Simulation summary

formula & theory & remark & ZPE correction to the sheet-crossing activation energy from the adsorbed state [eV] \\
\hline
atomic sulfur (one atom) on a freestanding monolayer h-BN nanosheet with a single B-site vacancy & r²SCAN+rVV10 & only between two bound sites, not for getting free; leaving the opening costs more & -0.01 \\